DFT results

MgMnSi [P4/nmm] by Meep, on r2SCAN → wire-grid extinction ratio at 248 nm 31.9 dB, wire-grid transmittance at 248 nm 46 %
BiScSe$_{2}$ [R$\bar{3}$m] by Meep, on r2SCAN+rVV10 → wire-grid extinction ratio at 248 nm 23.9 dB, wire-grid transmittance at 248 nm 44 %
LiTi2N [P63/mmc] by Meep, on r2SCAN → wire-grid extinction ratio at 248 nm 21.0 dB, wire-grid transmittance at 248 nm 43 %
Cd4Te3S [Pmn21], gap: G0W0, wavelength: 248, period: 100, width: 30, height: 150 by Meep, on r2SCAN+rVV10 with the gap of G0W0@r2SCAN → wire-grid extinction ratio at 248 nm 43.3 dB, wire-grid transmittance at 248 nm 41 %
lautite (CuAsS) [Pnma] by Meep, on r2SCAN → wire-grid extinction ratio at 248 nm 19.5 dB, wire-grid transmittance at 248 nm 50 %
FeNi6 [R-3] by Meep, on r2SCAN → wire-grid extinction ratio at 248 nm 17.1 dB, wire-grid transmittance at 248 nm 41 %
Sr$_{2}$PtGa [R3m] by Meep, on r2SCAN → wire-grid extinction ratio at 248 nm 10.4 dB, wire-grid transmittance at 248 nm 37 %
Zr$_{2}$AlN [P6$_{3}$/mmc] by Meep, on r2SCAN → wire-grid extinction ratio at 248 nm 29.2 dB, wire-grid transmittance at 248 nm 44 %
Al2Ti7O15 [C2/m] by Meep, on r2SCAN → wire-grid extinction ratio at 248 nm 26.2 dB, wire-grid transmittance at 248 nm 48 %
LiMn$_{3}$O$_{6}$ [Cm], gap: own, wavelength: 248, period: 100, width: 30, height: 150 by Meep, on r2SCAN → wire-grid extinction ratio at 248 nm 37.5 dB, wire-grid transmittance at 248 nm 43 %
rock-salt ScN [Fm$\bar{3}$m] by Meep, on r2SCAN with the gap of HSE06 → wire-grid extinction ratio at 248 nm 26.9 dB, wire-grid transmittance at 248 nm 48 %
BaBi$_{2}$Ta$_{2}$O$_{9}$ [Fmm2] by Meep, on r2SCAN with the gap of HSE06 → wire-grid extinction ratio at 248 nm 4.4 dB, wire-grid transmittance at 248 nm 86 %